Calculated properties

DFT (PBE) gives NiCoSrBaO5 (Pmmm) a crystal density of 5.969 g/cm^3, a nearest-neighbor distance averaged over all atoms of 2.064 Å, an a of 3.762 Å, a cell parameter along the b axis of 5.583 Å, a c lattice constant of 5.598 Å and an average distance between Sr and its 10 nearest neighbours of 2.717 Å.

DFT (PBEsol) gives a neutral Ag interstitial in Li3Ag3Cl5Br (P3m1) (36-atom cell, from the pure elements) an energy of formation of 1.9 eV.

MACE-MPA-0 (machine-learned potential) predicts that ordered Ba0.5Ca0.5TaO3 (Fm-3m) has a G_H of 67.83 GPa, an aggregate Young's modulus Y (VRH) of 180.5 GPa, a max. Γ phonon freq. (computed cell) of 698.7 cm-1, a ΔH_mix relative to BaTaO3 (Pm-3m) and CaTaO3 (Pm-3m) of 14.12 meV per atom, a ν (Hill average) of 0.330 and a longitudinal sound velocity v_l (polycrystalline) of 5.862 km/s.

HSE06@PBE predicts that the (10-10) surface of Zn2SSe (P63mc) (6.8 Å film) has a theoretical band gap E_g of 2.8 eV.